Q: What does r2SCAN+rVV10 give for the (001) facet of K2MoO2F4 (No. 8)?
A: The E_surf is 0.34 J m⁻².

Q: What does DFT-r2SCAN give for the (321) facet of Cu4Zn3Sn (No. 229)?
A: The E_surf is 0.87 J m⁻².

Q: What does DFT-r2SCAN give for the (111) facet of LiErHg2 (No. 225)?
A: The E_surf is 0.91 J m⁻².

Q: What does DFT-r2SCAN give for the (11-21) facet of BaMgO2 (No. 152)?
A: The E_surf is 1.09 J m⁻².

Task: estimate the DFT-r2SCAN result for the (332) facet of Y4C3 (No. 220) (remark: may be polar).
Answer: E_surf 1.53 J m⁻²

Task: estimate the DFT-r2SCAN result for the (010) facet of potassium aurate (No. 64).
Answer: E_surf 0.45 J m⁻²

Task: estimate the DFT-r2SCAN result for the (10-12) surface of wurtsalt ZnZrN2 (P3m1).
Answer: E_surf 1.42 J m⁻²

Q: What does DFT-r2SCAN give for the (103) surface of ZnGa2SnP4 (I-42m)?
A: The E_surf is 0.92 J m⁻².

Task: estimate the DFT-PBEsol result for the (001) facet of Y4BS3 (No. 139).
Answer: E_surf 0.88 J m⁻²

Task: estimate the DFT-r2SCAN result for the (112) facet of RbBa2GeO4F (No. 140).
Answer: E_surf 0.66 J m⁻²

Task: estimate the DFT-r2SCAN result for the (10-1) facet of PtZn4 (No. 8).
Answer: E_surf 1.23 J m⁻²

Q: What does DFT-r2SCAN give for the (010) facet of Sc3TaO7 (No. 12)?
A: The E_surf is 1.01 J m⁻².

Task: estimate the r2SCAN+rVV10 result for the (001) facet of KAl2GeAs (No. 10).
Answer: E_surf 0.57 J m⁻²

Q: What does DFT-r2SCAN give for the (213) facet of CoTiN2 (No. 122) (remark: may be polar)?
A: The E_surf is 1.94 J m⁻².

Q: What does DFT-PBEsol give for the (201) facet of actinium oxide (No. 12) (remark: may be polar)?
A: The E_surf is 0.91 J m⁻².

Task: estimate the DFT-r2SCAN result for the (103) facet of Pd4ZnAl3 (No. 123).
Answer: E_surf 1.44 J m⁻²

Q: What does DFT-r2SCAN give for the (111) facet of Li10Au3Zn4GaAl2As10 (No. 21)?
A: The E_surf is 0.54 J m⁻².

Task: estimate the DFT-r2SCAN result for the (10-10) facet of BiCu2BS4 (No. 152).
Answer: E_surf 0.30 J m⁻²

Q: What does DFT-r2SCAN give for the (111) facet of MgTiB4 (No. 47)?
A: The E_surf is 2.54 J m⁻².

Task: estimate the DFT-r2SCAN result for the (110) facet of MgAl4Te7 (No. 5).
Answer: E_surf 0.39 J m⁻²

Q: What does DFT-r2SCAN give for the (011) surface of BaMg2BiSb (Pnma)?
A: The E_surf is 0.56 J m⁻².

Q: What does DFT-r2SCAN give for the (110) facet of ZnMnS2 (No. 122)?
A: The E_surf is 0.60 J m⁻².

Q: What does DFT-r2SCAN give for the (10-10) facet of lithium calcium phosphate (No. 159) (remark: perhaps lowered by a distortion)?
A: The E_surf is 1.42 J m⁻².

Task: estimate the r2SCAN+rVV10 result for the (13-1) surface of Cs4HgCdSn2 (C2/m) (remark: perhaps lowered by a distortion).
Answer: E_surf 0.39 J m⁻²

Task: estimate the DFT-r2SCAN result for the (001) facet of ordered Fe7Ga0.5Al0.5 (No. 65).
Answer: E_surf 2.15 J m⁻²

Q: What does DFT-r2SCAN give for the (213) surface of Ga4SnSb3 (I-42m)?
A: The E_surf is 0.63 J m⁻².

Q: What does r2SCAN+rVV10 give for the (100) facet of InGe2P (No. 8)?
A: The E_surf is 0.80 J m⁻².

Task: estimate the r2SCAN+rVV10 result for the (100) facet of BiZnAlSe4 (No. 126) (remark: perhaps lowered by a distortion).
Answer: E_surf 0.37 J m⁻²

Q: What does DFT-r2SCAN give for the (2-1-13) surface of BaLaNb2O3N3 (R3)?
A: The E_surf is 1.21 J m⁻².

Q: What does DFT-PBEsol give for the (011) surface of Ir4Ga5P (Pna21)?
A: The E_surf is 1.53 J m⁻².

Q: What does DFT-PBEsol give for the (21-31) facet of VCoB (No. 189)?
A: The E_surf is 3.49 J m⁻².

Task: estimate the DFT-r2SCAN result for the (101) facet of Al4C2SeS (No. 82).
Answer: E_surf 1.52 J m⁻²